Within r²SCAN, Al substituting for Ti at the coincidence interface of C54 TiSi2(001) with Ru(0001) (substituting on the most open Ti site, one solute atom per 0.79 nm², matched at 1:3 surface cells, rotated by 29.9°, Ru strained by 2% and 1.4%, with a the shortest axis and c the longest) (remark: not checked against measurements; an idealized interface, with no sites tried inside the Ru) is found to have an E_seg relative to a substitutional site in bulk TiSi2 (negative if bound) of -0.37 eV. gaseous IF3⁻ (doublet, anion of: iodine trifluoride) was studied in ωB97X-D3(BJ), where its zero-point vibrational energy equals 0.104 eV. Within r²SCAN, an In atom (with a share of the trapped electrons; neighbours O at 2.12, 2.16, 2.18 and 2.20 Å; nearest metal In at 3.09 Å; 2.07 Å from the defect) at an O vacancy (charge 0; the missing O was bonded to 3 In and 1 Zn; nearest metals In at 1.7 Å, In at 2.1 Å, Zn at 2.4 Å, In at 2.7 Å and Zn at 3.1 Å) in amorphous InGaZnO_x (In/Ga/Zn molar ratio 4/2/3) (remark: not checked against measurements; a learned potential made the glass; it may ionize in a larger cell; with the core hole its sign may differ) is found to have an initial-state In 1s core-level shift (CLS) from the mean In binding energy in the defect-free film of -0.05 eV and a defect-induced initial-state shift in the In 1s binding energy of the same atom of 0.10 eV. anatase-type TiO2 doped with 1 Ti-site Sb and 1 O-site N per 8 formula units (space group Cm, lowest-energy configuration sampled, fully relaxed at zero pressure) was studied in DD-PBE0 on r2SCAN+rVV10 geometries (remark: not checked against measurements), where its calculated bandgap equals 2.77 eV. Within r²SCAN, a Mg-vacancy complex (MgRh–VRh) in Rh (Fm-3m) (lowest-energy state along the hop path) (remark: the same calculation in PBEsol missed its lab check) is found to have an algebraically smallest eigenvalue of P_ij, the elastic dipole tensor (positive if the crystal expands) of -6.4 eV, a middle principal value of the elastic dipole tensor P_ij (positive = expands the crystal) of -5.0 eV and a highest principal component of the elastic dipole tensor, P_max (positive for expansion of the host) of -3.1 eV. wurtzite GaN doped with Be on 6.25% of cation sites and charge-compensated by vacancies on 2.08% of the N sites (relaxed lattice parameters and positions (zero stress), one Ga45Be3N47 SQS, no configurational averaging) was studied in PBEsol (remark: not checked against measurements), where its low-frequency dielectric constant for E ⊥ c, clamped cell equals 10.16 and its clamped static relative permittivity along the c axis equals 11.20. Within RPBE//r2SCAN+rVV10, the etch step *InF4 + *O + HF(g) + HF(g) → *InF4-F + *O-H + HF(g) (HF splitting its H-F bond over InF4 and O, with a second HF as the proton's relay) on fluorinated bixbyite In2O3(111), F areal density 10.1 × 10¹⁴ cm⁻² (surface unit cell of 1.78 nm²) (remark: not checked against measurements; a barrierless path may exist; a higher saddle may lie on the way; other bonds change too; the saddle covers only a later part of the step; the saddle may be that of another motion; the surface has many forms, and lower ones may exist) is found to have an activation barrier relative to the adsorbed state of 0.40 eV and a max_(i<j) (E_j − E_i) along the reaction path, including desorption of 0.54 eV. Within r2SCAN with HSE06 band edges, In replacing Al (InAl) in Al7BN8 (Cm) (ordered alloy, Wyckoff position 4b coordinated by 4 N atoms at 1.90 Å on average, in the growth limit that minimizes the defect formation energy, with In and Al chemical potentials of 0 and -2.23 eV referenced to the pure elements) (remark: the host itself is unstable; the chemical potentials are unsure; not checked against measurements) is found to have a defect formation energy at the valence band maximum (q = +2) of 0.72 eV, a defect formation energy at the valence band maximum (q = 0) of 1.40 eV, a defect formation energy at the valence band maximum (q = -1) of 6.16 eV, a defect formation energy at the valence band maximum (q = -2) of 11.08 eV and a midgap formation energy of 1.40 eV. Within r2SCAN-D4/SMD//B3LYP-D4, the oxidation of the Si–H bond in the SiGe cluster model Si(GeH3)(OH)2–H by H2O2 in aqueous solution (multistep oxidation in 1 M etchant with 3 extra explicit solvent waters) (remark: this method missed its lab check; the change with temperature is unreliable) is found to have a log10 of the reaction rate per bond in 1/s from the Eyring equation at 80 °C with 1 M etchant of 1.9. the 8-formula-unit BaTiO3 perovskite supercell with 4 Zr substituted for Ti (one quasi-random cell, stress-free, space group Cc) was studied in PBEsol (remark: not checked against measurements), where its minimum Γ-point optical phonon wavenumber (40-atom cell, without LO/TO splitting) equals 55 cm^-1 and its Gamma-point frequency of the top optical branch (40-atom cell, nonanalytic term omitted) equals 831 cm^-1. The reaction N-H* + Mo(NMe2)4 → N-Mo(NMe2)3* + HNMe2 (Mo(NMe2)4 = tetrakis(dimethylamido)molybdenum) on AlN(0001) with 3/4 ML NH2 and 1/4 ML NH3 on the top-layer Al atoms (in-plane cell area 1.00 nm², pressure of the gas 10 Pa) was studied in transition-state theory on HSE06-D3(BJ)//r2SCAN+rVV10 (remark: r2SCAN+rVV10 missed its lab check on sticking probabilities; a lower path may exist; crowded by its periodic images; its electronic state is in doubt; the polar slab has an unscreened field), where its Arrhenius activation energy of the reaction from the adsorbed state at 250 °C equals 1.71 eV, its base-10 logarithm of the unimolecular rate constant from the adsorbed state in s⁻¹ at 250 °C equals -7.5 and its log10 of the reactive sticking probability at 250 °C equals -19.1. The (111) CTB in Pd (Fm-3m) was studied in r²SCAN (remark: not checked against measurements), where its fault energy per unit area equals 77.3 mJ/m² and its unrelaxed fault energy equals 79.2 mJ/m².